When CaLa2Ni2Pt7 (space group R-3m) is calculated with DFT-r2SCAN, the nearest neighbours (Ni–Pt) is 2.53 Å, the nearest neighbours (Pt–Pt) is 2.70 Å, the nearest neighbours (La–Pt) is 3.12 Å and the nearest neighbours (Ca–Ni) is 3.13 Å.
We ran DFT-r2SCAN on BaIrGe2 (space group Cmcm) and found that its mean Bader charge (Ba) is 1.24 e, its mean Bader charge (Ir) is -1.17 e and its mean Bader charge (Ge) is -0.03 e.
When C16H23N3O6 (space group P1) is calculated with r2SCAN+rVV10, the elastic constant (C45) is 0.3 GPa, the elastic constant (C46) is 0.1 GPa and the elastic constant (C56) is -0.8 GPa.
When Y2Hf2N3 (space group C2/m) is calculated with DFT-r2SCAN, the colour CIELAB (L*) is 68, the colour CIELAB (a*) is 5, the colour CIELAB (b*) is 2 and the colour CIELAB (C*) is 5.
When NaScIn2Br6 (space group R3) is calculated with r2SCAN+rVV10, the distance to the next valence band is 0.10 eV.
We ran DFT-r2SCAN on Ti4NbIr (space group C2/m) and found that its largest spin moment within a sphere is 0.41 μB.
When MnNiAu (space group Cmcm) is calculated with DFT-r2SCAN, the mean Bader basin volume (Mn) is 11.1 Å³, the mean Bader basin volume (Ni) is 11.9 Å³ and the mean Bader basin volume (Au) is 19.4 Å³.
When L12 Mn3Rh is calculated with DFT-r2SCAN, the net moment is 0.97 μB per atom.
We ran DFT-r2SCAN on Ra3SrCa2W2O12 (space group R3) and found that its energy of formation is -3.01 eV per atom.
We ran DFT-r2SCAN on Ba2Pd6AuBi (space group R-3) and found that its energy of formation is -0.47 eV per atom.
When Pt5AlSb (space group P4/mmm) is calculated with DFT-r2SCAN, the absorption of a small sphere in water (400 to 700 nm) is 12 μm²/μm³ and the absorption of a small sphere in water (700 to 1350 nm) is 2.2 μm²/μm³.
We ran DFT-r2SCAN on Ba2Mn2P2N (space group C2/m) and found that its states at the Fermi level is 0.28 per eV per atom.
We ran r2SCAN+rVV10 on HoZrSb (space group I4/mmm) and found that its unscreened plasma energy of free electrons is 3.39 eV, its least unscreened plasma energy over polarisations is 2.68 eV, its lowest plasmon is 16.37 eV, its sunlight absorbed by an opaque piece is 50 %, its daylight through a 10 nm film is 33 % and its width of hyperbolic range is 0.00 eV.
We ran DFT-r2SCAN on ScPd2Au8 (space group C2/m) and found that its mean interband ε2 from 800 to 2500 nm is 41.
When GaHfTe (space group P4/nmm) is calculated with DFT-r2SCAN, the states at Fermi level with spin-orbit coupling is 0.42 per eV per atom.
When Ba7H12Cl2 (space group P-6) is calculated with DFT-r2SCAN, the bulk modulus is 33 GPa.